First-principles data

1. a free-standing (011) film of 8 cation layers cut from monoclinic (P21/c) ZrO2, with 1 × (O replaced by 2 F) on each face per 38 Å² cell: r2SCAN+rVV10 (remark: not checked against measurements) ⟨q_Bader⟩ of cations in cation layer 1 (surface layer = 1, average of both faces) 2.68 e, ⟨q_Bader⟩ of cations in cation layer 2 (surface layer = 1, average of both faces) 2.68 e, ⟨q_Bader⟩ of cations in cation layer 3 (surface layer = 1, average of both faces) 2.68 e, ⟨q_Bader⟩ of cations in cation layer 4 (surface layer = 1, average of both faces) 2.67 e